Calculated properties

With r2SCAN ΔSCF on r2SCAN+rVV10 geometries, we obtain for an S atom (bonded to H and C, and to 2 Mo of the surface) of intact adsorbed EtSH on bare Mo(110) (coverage 0.89 per nm²) (remark: not checked against measurements; at best metastable, as a reacted form is lower) a core-level S 2p3/2 binding-energy shift (relative to S bonded to H and C in gaseous EtSH, after adding the adsorbate-free surface's work function) of -0.51 eV, an initial-state part of the S 2p3/2 shift (relative to S bonded to H and C in gaseous EtSH, after adding the adsorbate-free surface's work function) of 2.81 eV and a final-state (screening) part of the S 2p3/2 shift (relative to S bonded to H and C in gaseous EtSH, after adding the adsorbate-free surface's work function) of -3.32 eV.